Calculated properties

Task: estimate the r2SCAN meta-GGA result for La2O2Te (P-3m1).
Answer: density 6.41 g/cm³ and cohesive energy 6.35 eV/atom

Task: estimate the r2SCAN+rVV10 result for monoclinic La3YS6 (P2_1/m, No. 11).
Answer: density 4.82 g/cm³, energy above competing phases 5 meV/atom and cohesive energy 6.06 eV/atom

Task: estimate the HSE06 with spin-orbit coupling where it matters, averaged at 300 K, over all directions result for AgBe2AlTe4 (Pmn21) (carriers: holes).
Answer: mean hole mass in HSE06 0.46 mₑ

Q: What does r2SCAN meta-GGA give for rhombohedral Ag4MgNi3O8 (R-3m, No. 166)?
A: The formation energy is -1.02 eV per atom.